{"compound": "CoICl", "system": "ultrathin sheet", "method": "DFT-PBE", "remark": "doubtful", "mixing energy relative to isostructural CoCl2 and CoI2 sheets [meV/atom]": 36.39}